monolayer PtS2 stacked on monolayer WS2 by r2SCAN+rVV10 -> binding energy 16.2 meV/Å², spacing 3.41 Å, interface dipole 0.0348 eV
monolayer SiH stacked on monolayer HfNBr by r2SCAN+rVV10 -> binding energy 8.83 meV/Å², spacing 2.69 Å, interface dipole 0.0409 eV